Computed values

monoclinic ordered Mg0.5Hg0.5Se (Cm)
functional: r²SCAN and r²SCAN+rVV10
remark: signs depend on the cell's orientation
electro-optic coefficient r51: 3.55 pm/V
electro-optic coefficient r53: -3.23 pm/V
electro-optic coefficient r33: 2.19 pm/V
electro-optic coefficient r13: 1.97 pm/V

hexagonal CuLa3Se7Si (P63)
functional: r²SCAN and r²SCAN+rVV10
remark: signs depend on the cell's orientation
electro-optic coefficient r33: -0.73 pm/V
electro-optic coefficient r13: -0.38 pm/V
electro-optic coefficient r51: -0.38 pm/V
electro-optic coefficient r41: 0.10 pm/V

orthorhombic BCaGaO4 (Ccc2)
functional: DFT (r2SCAN)
remark: signs depend on the cell's orientation
electro-optic coefficient r33: 1.17 pm/V
electro-optic coefficient r23: -0.67 pm/V
electro-optic coefficient r42: -0.60 pm/V
electro-optic coefficient r13: -0.51 pm/V
electro-optic coefficient r51: -0.49 pm/V

Zn4TeSe3 (R3m)
functional: r²SCAN and r²SCAN+rVV10
remark: signs depend on the cell's orientation
electro-optic coefficient r33: -3.06 pm/V
electro-optic coefficient r22: -2.10 pm/V
electro-optic coefficient r13: 1.38 pm/V
electro-optic coefficient r51: 1.36 pm/V

monoclinic AsCuO2 (C2)
functional: DFT (r2SCAN)
remark: signs depend on the cell's orientation
electro-optic coefficient r32: -1.48 pm/V
electro-optic coefficient r12: -1.35 pm/V
electro-optic coefficient r63: -1.03 pm/V
electro-optic coefficient r61: 0.94 pm/V
electro-optic coefficient r43: 0.78 pm/V
electro-optic coefficient r41: -0.60 pm/V

monoclinic CaTeO3 (calcium tellurite) (P21)
functional: DFT (r2SCAN)
remark: signs depend on the cell's orientation
electro-optic coefficient r32: -2.03 pm/V
electro-optic coefficient r22: -1.84 pm/V
electro-optic coefficient r43: -1.27 pm/V
electro-optic coefficient r41: 0.81 pm/V
electro-optic coefficient r61: -0.63 pm/V
electro-optic coefficient r52: 0.39 pm/V

rhombohedral BiCaO3 (R3)
functional: DFT (r2SCAN)
remark: signs depend on the cell's orientation
electro-optic coefficient r22: -4.83 pm/V
electro-optic coefficient r11: -4.56 pm/V
electro-optic coefficient r33: 4.32 pm/V
electro-optic coefficient r13: 2.24 pm/V
electro-optic coefficient r51: 1.49 pm/V
electro-optic coefficient r41: -0.20 pm/V

BaSn3O4 (P-62c)
functional: DFT (r2SCAN)
remark: signs depend on the cell's orientation
electro-optic coefficient r11: -2.25 pm/V

IOF3 (P212121)
functional: r²SCAN and r²SCAN+rVV10
remark: signs depend on the cell's orientation
electro-optic coefficient r63: -2.26 pm/V
electro-optic coefficient r52: -2.02 pm/V
electro-optic coefficient r41: -1.99 pm/V

Ca2La2MgTi3O12 (P1)
functional: DFT (r2SCAN)
remark: signs depend on the cell's orientation
electro-optic coefficient r43: 1.53 pm/V
electro-optic coefficient r52: -1.49 pm/V
electro-optic coefficient r13: -0.87 pm/V
electro-optic coefficient r61: -0.41 pm/V
electro-optic coefficient r63: -0.40 pm/V
electro-optic coefficient r51: 0.32 pm/V

hexagonal C3Ca3Se (P-6m2)
functional: DFT (r2SCAN)
remark: signs depend on the cell's orientation
electro-optic coefficient r22: 1.46 pm/V

triclinic Ba4Se3Si2Te5 (P1)
functional: r²SCAN and r²SCAN+rVV10
remark: signs depend on the cell's orientation
electro-optic coefficient r32: -0.43 pm/V
electro-optic coefficient r33: 0.41 pm/V
electro-optic coefficient r13: -0.28 pm/V
electro-optic coefficient r62: -0.24 pm/V
electro-optic coefficient r42: -0.22 pm/V
electro-optic coefficient r11: 0.22 pm/V

orthorhombic Ba3ZnB5O10(PO4) (BZBP) (Pmn21)
functional: DFT (r2SCAN)
remark: signs depend on the cell's orientation
electro-optic coefficient r51: -1.51 pm/V
electro-optic coefficient r13: -0.63 pm/V
electro-optic coefficient r42: 0.55 pm/V
electro-optic coefficient r33: 0.23 pm/V
electro-optic coefficient r23: 0.12 pm/V

tetragonal ordered Mg0.5Cd0.5Se (P-4m2)
functional: r²SCAN and r²SCAN+rVV10
remark: signs depend on the cell's orientation
electro-optic coefficient r51: 2.35 pm/V
electro-optic coefficient r13: 2.08 pm/V

hexagonal AgCuGa2O4 (P-6m2)
functional: DFT (r2SCAN)
remark: signs depend on the cell's orientation
electro-optic coefficient r22: -0.22 pm/V

La3AuGeS7 (P63)
functional: DFT (r2SCAN)
remark: signs depend on the cell's orientation
electro-optic coefficient r33: -0.81 pm/V
electro-optic coefficient r51: -0.65 pm/V
electro-optic coefficient r13: -0.42 pm/V
electro-optic coefficient r41: 0.23 pm/V